First-principles data

DFT-LDA gives BiNbC2 (space group P3m1) a density of states within about 0.2 eV of the Fermi level of 0.428 states/eV per atom.
LAK predicts that AuTlSe2 (space group I-4m2) (biaxial ε_∥ = -1%, (001) plane) has a density of states within about 0.2 eV of the Fermi level of 0.704 states/eV per atom and a mean Fermi velocity of 3.933 10⁵ m/s.
DFT (PBEsol) predicts that HfZrSi2 (space group Cmmm) (keeping the HfTiSi2 lattice) has a density of states within about 0.2 eV of the Fermi level of 0.412 states/eV per atom and a mean Fermi velocity of 4.949 10⁵ m/s.
optB86b-vdW gives B1 NbC a density of states within about 0.2 eV of the Fermi level of 0.370 states/eV per atom and a mean Fermi velocity of 8.027 10⁵ m/s.